Zr3Ti3NiTe2 (P-62m) / r²SCAN / density: 7.01 g/cm³ / energy above competing phases: -31 meV/atom / cohesive energy: 5.10 eV/atom / states at Fermi level: 0.65 per eV per atom
trigonal SnSiP (P-3m1) / r²SCAN / spin polarisation of the current, negative for the minority spin: 0.0 % / lowest plasma frequency of any direction: 0.88 eV / highest plasma frequency of any direction: 5.58 eV / resistivity times mean free path: 21.9 10⁻¹⁶ Ω m² / resistivity times mean free path, along the best axis: 15.1 10⁻¹⁶ Ω m² / resistivity times mean free path, along the worst axis: 243.2 10⁻¹⁶ Ω m²